Computed values

At the r²SCAN+U+rVV10 shifted to the HSE06 gap level, CsFe2PdCl8 (C2/m) shows a static index of refraction (electronic only) of 2.05, a high-frequency relative permittivity of 4.19, a n at 589 nm of 1.61, a long-wavelength Δn of 0.392, a birefringence at a wavelength of 589 nm of 1.793 and a photon energy hν at the 1 per micron onset of direct absorption of 1.68 eV.
At the r²SCAN shifted to the HSE06 gap level, monoclinic TlCrAsO₆ (C2, #5) shows a static index of refraction (electronic only) of 2.39, a high-frequency relative permittivity of 5.73, a n at 589 nm of 2.76, a long-wavelength Δn of 0.244, a birefringence at a wavelength of 589 nm of 0.640 and a photon energy hν at the 1 per micron onset of direct absorption of 1.95 eV.
According to r²SCAN+U+rVV10 shifted to the HSE06 gap, rhombohedral CrCl₃ has a static index of refraction (electronic only) of 1.99, a high-frequency relative permittivity of 3.98, a n at 589 nm of 2.06, a long-wavelength Δn of 0.076, a birefringence at a wavelength of 589 nm of 0.089 and an Abbe no. of 20. Experiment gives CrCl3 (phase not stated) a refractive index of 2 (at 589 nm).
According to r²SCAN shifted to the HSE06 gap, monoclinic SrAl₂As₂ (P2/m, #10) has a static index of refraction (electronic only) of 3.09, a high-frequency relative permittivity of 9.53, a n at 589 nm of 3.66, a long-wavelength Δn of 0.032, a birefringence at a wavelength of 589 nm of 0.225 and a photon energy hν at the 1 per micron onset of direct absorption of 1.94 eV.
According to r²SCAN+rVV10 shifted to the HSE06 gap, Fr2VSe2S (C2/m) has a static index of refraction (electronic only) of 2.13, a high-frequency relative permittivity of 4.55, a n at 589 nm of 2.31, a long-wavelength Δn of 0.291, a birefringence at a wavelength of 589 nm of 0.456 and a photon energy hν at the 1 per micron onset of direct absorption of 2.20 eV.
According to r²SCAN shifted to the HSE06 gap + spin-orbit coupling, monoclinic SbAtBr₂ (C2/m, #12) has a static index of refraction (electronic only) of 2.76, a high-frequency relative permittivity of 7.61, a n at 589 nm of 3.59, a long-wavelength Δn of 0.482, a birefringence at a wavelength of 589 nm of 1.291 and a photon energy hν at the 1 per micron onset of direct absorption of 1.87 eV.
According to r²SCAN shifted to the HSE06 gap, trigonal Cs₃As₅O₉ (P31m, #157) has a static index of refraction (electronic only) of 1.74, a high-frequency relative permittivity of 3.04, a n at 589 nm of 1.78, a long-wavelength Δn of 0.019, a birefringence at a wavelength of 589 nm of 0.027 and an Abbe no. of 29.
At the r²SCAN shifted to the HSE06 gap level, rhombohedral Pb₂TmSbO₆ (R-3, #148) shows a static index of refraction (electronic only) of 2.25, a high-frequency relative permittivity of 5.05, a n at 589 nm of 2.32, a long-wavelength Δn of 0.001, a birefringence at a wavelength of 589 nm of 0.001 and an Abbe no. of 22.
According to r²SCAN+rVV10 shifted to the HSE06 gap, Cs2RhVS4 (Fddd) has a static index of refraction (electronic only) of 2.40, a high-frequency relative permittivity of 5.76, a n at 589 nm of 2.51, a long-wavelength Δn of 0.569, a birefringence at a wavelength of 589 nm of 1.322 and a photon energy hν at the 1 per micron onset of direct absorption of 1.49 eV.
At the r²SCAN+rVV10 shifted to the HSE06 gap level, KCuS (Pnma) shows a static index of refraction (electronic only) of 1.94, a high-frequency relative permittivity of 3.78, a n at 589 nm of 2.07, a long-wavelength Δn of 0.329, a birefringence at a wavelength of 589 nm of 0.490 and an Abbe no. of 8.3.
At the r²SCAN+U shifted to the HSE06 gap level, trigonal Rb₃Ce(AsO₄)₂ (P-3m1, #164) shows a static index of refraction (electronic only) of 1.66, a high-frequency relative permittivity of 2.74, a n at 589 nm of 1.67, a long-wavelength Δn of 0.017, a birefringence at a wavelength of 589 nm of 0.017 and an Abbe no. of 57.
According to r²SCAN shifted to the HSE06 gap, CdTiO3 (Pnma) has a static index of refraction (electronic only) of 2.36, a high-frequency relative permittivity of 5.58, a n at 589 nm of 2.47, a long-wavelength Δn of 0.016, a birefringence at a wavelength of 589 nm of 0.022 and an Abbe no. of 17.
At the r²SCAN+rVV10 shifted to the HSE06 gap level, rhombohedral K₂CaHgCl₆ (R3, #146) shows a static index of refraction (electronic only) of 1.72, a high-frequency relative permittivity of 2.97, a n at 589 nm of 1.76, a long-wavelength Δn of 0.017, a birefringence at a wavelength of 589 nm of 0.017 and an Abbe no. of 31.
According to r²SCAN+rVV10 shifted to the HSE06 gap, orthorhombic Tl₂U₂S₅ (Cmce, #64) has a static index of refraction (electronic only) of 2.87, a high-frequency relative permittivity of 8.23, a n at 589 nm of 3.26, a long-wavelength Δn of 0.211, a birefringence at a wavelength of 589 nm of 0.387 and a photon energy hν at the 1 per micron onset of direct absorption of 1.88 eV.
According to r²SCAN+rVV10 shifted to the HSE06 gap, trigonal NaZnInCl₆ (P-31c, #163) has a static index of refraction (electronic only) of 1.79, a high-frequency relative permittivity of 3.20, a n at 589 nm of 1.82, a long-wavelength Δn of 0.024, a birefringence at a wavelength of 589 nm of 0.026 and an Abbe no. of 39.
At the r²SCAN+rVV10 shifted to the HSE06 gap level, monoclinic Rb₂PmHoS₄ (P2/m, #10) shows a static index of refraction (electronic only) of 2.16, a high-frequency relative permittivity of 4.66, a n at 589 nm of 2.26, a long-wavelength Δn of 0.097, a birefringence at a wavelength of 589 nm of 0.123 and an Abbe no. of 15.